DFT results

We ran r2SCAN+rVV10 on monoclinic Hf0.5Zr0.5O2, space group P21/c, doped with calcium (6.25% of cation sites) and containing 3.12% compensating oxygen vacancies (epitaxially strained to the (111) plane of the polar phase at +2% biaxial strain, in its own lowest-energy orientation, single Hf15Zr15Ca2O62 SQS) and found that its crystal density is 7.835 g/cm³ and its effective polar optical phonon frequency is 336 1/cm.
We ran transition-state theory on r2SCAN+rVV10 on (tert-butylimido)tris(dimethylamido)tantalum adsorbed on a full inhibitor layer of aniline (bound by aniline → C6H6N* + ½ H2; 2.0 per nm²) on clean W(110) (1.48 nm² supercell, gas pressure 10 Pa) (remark: not checked against measurements; with estimated vibrations) and found that its log10 of the equilibrium fractional coverage by the intact molecule at 250 °C, ignoring reactions is -5.8.
We ran transition-state theory on ωB97M-V//r2SCAN+rVV10 on the reaction N-H* + Ru(tmm)(CO)3 → N-Ru(CO)3(tmm·H)* (Ru(tmm)(CO)3 = tricarbonyl(trimethylenemethane)ruthenium) at a full inhibitor layer of 2,2,6,6-tetramethyl-3,5-heptanedione (enol) (bound by Hthd + NH2* → C11H19O2* + NH3; 1.7 per nm²), less one molecule per cell, on a-Si3N4 with 4.3 NH2/nm² and 4.3 NH/nm² (1.16 nm² supercell, gas pressure 10 Pa) (remark: not checked against measurements; from a constrained structure, not a true saddle; its edge-sharing tetrahedra may be unusually reactive; one patch of a glass that a learned potential made; the product can fall back, so it assumes a further step that takes 1 s; the reference layer relaxed to a lower form; the slab has a lower form; the true top may be higher; with estimated vibrations) and found that its log10 of the site-normalised net rate (s⁻¹) at 150 °C, parallel reactions not considered is -10.4, its log10 of the site-normalised net rate (s⁻¹) at 250 °C, parallel reactions not considered is -11.0 and its log10 of the site-normalised net rate (s⁻¹) at 350 °C, parallel reactions not considered is -11.4.
We ran rev-vdW-DF2 on the reaction Mo((CH3)3CN)(NH3)* → Mo((CH3)3CN)* + NH3* on Mo/N-terminated β-Mo2N(001) (remark: this method missed its lab check) and found that its activation barrier relative to the adsorbed reactant is 0.71 eV.
When HfO2 in the antipolar Pbca phase with Sn substituting on 3.12% of cation sites and uncompensated V_O on 1.56% of O sites (zero stress, one Hf31SnO63 special quasirandom structure (SQS)) is calculated with HSE06 on r2SCAN+rVV10 geometries (remark: not checked against measurements), the calculated band gap (counting any defect levels) is 3.8 eV.
We ran hybrid DFT (HSE06) on V_O near the SiO2/Si(111) interface (2.5 Å deep in the a-SiO2 layer measured from interface 2, bonded to 2 Si) (remark: one site in one model; one charge is only metastable; a lower state of another sort isn't counted; this method missed its lab check; includes rebonding) and found that its mass-weighted distortion ΔQ (+1/0) is 8.8 amu^½ Å.
When an O atom (in CH3O3S, which has no bond to the surface; bonded to S; accepting 2 H bonds from O) of reacted MeSO3H (split into CH3O3S (with no bond to the surface) and H (on O)) on surface-hydroxylated (0001) α-Al2O3 (areal density of bridging OH = 15.3 nm⁻²) (adsorbate coverage of 0.73 per nm²) is calculated with PBEsol ΔSCF on r2SCAN+rVV10 geometries (remark: its lab check passed, but had no case like this; other products may be lower), the BE(O 1s) relative to E_vac of the surface prior to adsorption (single-line experimental calibration) is 536.19 eV and the O 1s core-level shift with respect to the substrate line is 1.85 eV.
We ran RPBE//rev-vdW-DF2 on the reaction Ta(N(CH3)2)4(NH3)* → Ta(N(CH3)2)4* + NH3* on N-terminated ε-TaN(10-11) and found that its activation barrier relative to the adsorbed reactant is 0.40 eV.
We ran DLPNO-CCSD(T)/CBS//B3LYP-D4 plus ωB97M-V/SMD solvation on the aqueous oxidation of the Si-Ge bond of SiH2F-GeH3 (a cluster model of SiGe) by HO2⁻ (3 further explicit waters, etchant at 1 mol/L, multistep oxidation) (remark: this method missed its lab check; another path, with a much lower barrier, may be taken instead; ωB97M-V's barriers for Ge and SiGe are far above those from measured etch rates) and found that its ΔG‡(25 °C, largest rise from reactants or any earlier minimum) is 23.1 kJ mol⁻¹ and its log10 of the pseudo-first-order Eyring rate constant per bond in s⁻¹ at 25 °C and 1 mol/L etchant is 8.7.
When a Zn atom (neighbours O at 1.90, 1.91, 1.99 and 2.22 Å; nearest metal Zn at 2.68 Å; 2.7 Å from the defect) at an O vacancy (charge +2; the missing O was bonded to 2 Ga and 1 Zn; nearest metals Ga at 2.1 Å, Ga at 2.7 Å, Zn at 2.7 Å, Ga at 3.4 Å and Zn at 3.9 Å) in a-InGaZnO4 model prepared by cooling at 270 K/ps is calculated with r2SCAN ΔSCF (remark: not checked against measurements; a learned potential made the glass; without the cell's charged background, about 0.2 eV higher per unit of positive charge), the Zn 2p XPS binding energy shift vs. the mean over Zn atoms in the defect-free film is 0.31 eV.
We ran RPBE//r2SCAN+rVV10 on the reaction H(surface) + HBr(g) → Br(surface) + H2(g) on Si(110), H-capped at every top Si atom, with Br in place of 0.8 H per nm² (in-plane supercell area: 1.25 nm2) (remark: r2SCAN+rVV10 missed its lab check on metals) and found that its mean energy change of the reaction on going from zero to this coverage is -0.57 eV.
When a surface Cu atom (bonded to 9 Cu, and to F of the adsorbate; level with the adsorbate-free surface's top heavy atom; one of 3 alike) beside intact adsorbed MoF6 on clean Cu(111) (adsorbate coverage of 1.14 per nm²) is calculated with PBEsol ΔSCF on r2SCAN+rVV10 geometries (remark: its lab check passed, but had no case like this), the Cu 2p3/2 core-level binding energy (CLBE, Fermi-level reference, aligned to one measured peak) is 932.29 eV and the Cu 2p3/2 core-level shift with respect to the substrate line is -0.52 eV.